## Ca2Fe2O7 in Fd-3m
HSE06 results
theoretical electronic band gap: 0.0 eV

## FeNi12Al3 in P4/mmm
r2SCAN results
magnetization: 0.54 T
DOS spin polarization at E_F: -55 %